First-principles data

gas-phase electron-impact process WOCl$_4$·thf + e⁻ → WOCl$_4$ + thf⁺ + 2 e⁻, thf: tetrahydrofuran
functional: B2GP-PLYP-D3(BJ)//ωB97X-D3(BJ)
remark: not checked against measurements
thermochemical threshold at 0 K: 10.34 eV

In-Ga-O in the amorphous phase (In:Ga at. ratio 2:1), H atom (of a hydroxyl; nearest O at 0.990 and 2.58 Å; its O has Ga at 2.09 Å (which has 6 O), In at 2.14 Å (4 O), In at 2.26 Å (6 O); H at 1.44 Å) at two interstitial H from a split H2 (charge 0; as one H on metal and a hydroxyl; the metals nearest to either H are In at 1.8 Å, Ga at 2.6 Å, In at 2.7 Å, In at 2.7 Å and In at 2.8 Å)
functional: r²SCAN
remark: such values missed their lab check, which had only other elements; a learned potential made the glass
C_Q(²H): 0.226 MHz
η (EFG): 0.01

cubic Ta [Im-3m, No. 229], randomly distributed Zn_Ta substitutional defects, c = 12.0/100 per lattice site
functional: GGA-PBEsol
d$_{min}$(Zn–Zn): 2.61 Å
shortest Zn–Ta distance: 2.68 Å
d$_{min}$(Ta–Ta): 2.70 Å

gaseous TeHEt, name: ethylhydridotellurium
functional: binary-encounter-Bethe (BEB) theory on G0W0 levels//ωB97X-D3(BJ)
remark: not checked against measurements
ionization rate constant K$_{iz}$ for Maxwellian electrons at T$_e$ = 2 eV: 8.3e-16 m³/s
ionization rate constant K$_{iz}$ for Maxwellian electrons at T$_e$ = 3 eV: 4.9e-15 m³/s
ionization rate constant K$_{iz}$ for Maxwellian electrons at T$_e$ = 5 eV: 2.5e-14 m³/s
ionization rate constant K$_{iz}$ for Maxwellian electrons at T$_e$ = 10 eV: 1e-13 m³/s

atomic N on the Si/Ti-terminated C54-TiSi2(131) surface, a < b < c setting, N coverage 1.4 nm⁻², lowest-energy site
functional: rev-vdW-DF2
smallest of the three nitrogen vibration frequencies in the rigid-lattice approximation: 424 cm-1
frequency ν of the second stiffest of the three localized N modes with the host held fixed: 489 cm-1
frequency ν of the stiffest of the three localized N modes with the host held fixed: 617 cm-1

second intermediate in the aqueous cleavage of the Ge-O bond of Ge(OH)F2-OSiH3 (a cluster model of SiGe's oxide) by HF2⁻, 3 further explicit waters, etchant at 1 mol/L, associative path; at this point: adduct
functional: ωB97M-V/SMD//B3LYP-D4
Wiberg bond index (WBI) for the Ge-O bond to the departing group: 0.53
charge of the central Ge in Knizia's intrinsic atomic orbital scheme: 1.81 e
IAO atomic charge on the departing O atom: -0.96 e

amorphous In-Ga oxide (In:Ga = 1:1), O atom (neighbours Ga at 1.84 Å (which has 4 O), Ga at 2.08 Å (5 O), Ga at 2.18 Å (5 O), In at 2.23 Å (6 O)), defect-free, quenched sample 8
functional: HSE06 ΔSCF on r²SCAN geometries
remark: not checked against measurements; a learned potential made the glass
O 1s binding energy relative to the average for oxygen in the defect-free film: -0.23 eV

dangling bond of Ge3≡Ge• type near the Ge(001)/HfO$_2$ interface, 0.6 Å into the Ge from interface 1, the upper (001) face of Ge against HfO2, total charge 0, reaction: Ge• + HCl → Ge-Cl + H
functional: HISS
remark: one path at one site in one model; the released atom ends up bonded, not free; an end point may not be fully relaxed; more than one step, with one saddle converged; not checked against measurements
activation energy for the reverse reaction, E$_a$,r: 0.51 eV